DFT results

ZrTiGe [P-62m], pressurized to 15 GPa / LDA / calculated energy band gap: 0.0 eV
NbWRu2Ni4Si10 [C2] / r2SCAN / calculated energy band gap: 0.0 eV
V2B [I4/mcm], pressurized to 5 GPa / OFR2 / density of states within about 0.2 eV of the Fermi energy: 0.579 states/eV per atom
YNiGe [P63/mmc] / PET-OMat-S (machine-learned potential) (remark: without LO-TO splitting) / ω_max(Γ): 231 cm-1
LiFeHfZrO6 [R3] / HSEsol / magnetic moment per atom: 0.5 μ_B/atom
NbSi2O6 [P-31m], ε = +1.5% along [0001], all other strain components zero / BLYP / density of states within about 0.2 eV of the Fermi energy: 0.650 states/eV per atom
Y8AsP3Sb4 [I4/mmm] / r2SCAN / volume: 27 Å^3/atom
CuGaSi2O6 [R3], ε_biax = +2% in the (0001) plane / TASK (remark: doubtful) / reciprocal of the direction-averaged inverse hole effective mass: 4.654 m_e
Sr4Sn3Si [Pmm2], +3% uniaxial strain along [001] / r2SCAN / density of states within about 0.2 eV of the Fermi energy: 0.370 states/eV per atom / energy difference ΔE with respect to the unstrained lattice: 5.618 meV atom⁻¹ / σ_uniaxial (tensile > 0): 1.709 GPa
ordered Ga0.5Al0.5N [Cm], ε_biax = -0.8% in the (001) plane / PBEsol / reciprocal of the direction-averaged inverse hole effective mass: 0.607 m_e / energy difference ΔE with respect to the unstrained lattice: 1.715 meV atom⁻¹ / half-trace of the in-plane stress tensor (compression negative): -3.055 GPa
ZnTiP2O8 [C2/m] / PBEsol / reciprocal of the direction-averaged inverse hole effective mass: 2.025 m_e
AgTeS2 [Pmn21] / r2SCAN / unit cell dimension a: 3.652 Å / b lattice parameter: 7.484 Å / c-axis length: 7.297 Å / theoretical density: 4.989 g cm⁻³ / mean NN distance: 2.371 Å / distance from tellurium to the closest atom in its first coordination shell: 2.315 Å